{"formula": "atomic Si adsorbed on Ni-terminated δ-Ni2Si(100) (axes b < a < c)", "xc": "rev-vdW-DF2", "remark": "the surface itself rearranges", "net adsorbate charge (Bader partitioning of the electron density) [e]": 0.18, "ΔΦ_ads at an area of 1.05 nm² per adsorbate [eV]": 0.07, "upper end of the adsorbate's harmonic vibrational spectrum [cm^-1]": 318}
{"formula": "SiPh(OMe)3 adsorbed on 4H-SiC(0001), with one OH on each top Si atom", "case": "coverage 0.56 per nm², intact", "xc": "r²SCAN+rVV10", "remark": "an idealized termination", "Bader net charge on the adsorbed molecule or its fragments [e]": 0.06, "E_vac(after adsorption) − E_vac(before adsorption) [eV]": -0.46}
{"formula": "Hf(OtBu)4 adsorbed on amorphous Si3N4 with 4.3 NH2 and 4.3 NH per nm²", "case": "molecular adsorbate, areal density 0.43 nm⁻²", "xc": "r²SCAN+rVV10", "remark": "one small patch, and a learned potential made the glass; the surface is metastable, as it has a lower form", "Bader net charge on the adsorbed molecule or its fragments [e]": -0.04, "E_vac(after adsorption) − E_vac(before adsorption) [eV]": 0.19}
{"formula": "Mo(PF2)2(PF3)2 adsorbed on the Mo (110) facet", "xc": "rev-vdW-DF2", "remark": "some starts fell apart, so it may be short-lived", "net adsorbate charge (Bader partitioning of the electron density) [e]": -1.36, "ΔΦ_ads at an area of 1.75 nm² per adsorbate [eV]": 0.56, "upper end of the adsorbate's harmonic vibrational spectrum [cm^-1]": 836}
{"formula": "atomic Cl adsorbed on Si-terminated C54-TiSi2(111) precovered with 8.8 Br per nm²", "case": "cell cross-section 1.36 nm^2", "xc": "rev-vdW-DF2", "remark": "the surface itself rearranges; an adsorbed state may be short-lived; the layer has a lower arrangement that the search missed; the search may have missed a lower arrangement of the layer; may include a further rebuilding of the surface; the layer is metastable", "net adsorbate charge (Bader partitioning of the electron density) [e]": -0.71, "change in work function due to adsorption [eV]": 0.19, "upper end of the adsorbate's harmonic vibrational spectrum [cm^-1]": 313}
{"formula": "SiN* on Si-terminated PtSi(011) (setting with b < a < c)", "xc": "rev-vdW-DF2", "net adsorbate charge (Bader partitioning of the electron density) [e]": -0.51, "ΔΦ_ads at an area of 1.58 nm² per adsorbate [eV]": 0.08, "upper end of the adsorbate's harmonic vibrational spectrum [cm^-1]": 887}
{"formula": "acetylacetone (enol) adsorbed on bare Cu(111)", "case": "molecular adsorbate, areal density 1.14 nm⁻²", "xc": "r²SCAN+rVV10", "Bader net charge on the adsorbed molecule or its fragments [e]": -0.07, "adsorbate-induced work function change [eV]": -1.22}
{"formula": "atomic Cl adsorbed on hydroxylated β-Ga2O3(010), with 5.8 terminal OH and 5.8 bridging OH per nm²", "case": "coverage 0.73 per nm²", "xc": "r²SCAN+rVV10", "Bader net charge on the adsorbed molecule or its fragments [e]": -0.36, "E_vac(after adsorption) − E_vac(before adsorption) [eV]": 0.20, "adsorbate spin magnetic moment from Hirshfeld partitioning (absolute value) [Bohr magnetons]": 0.46}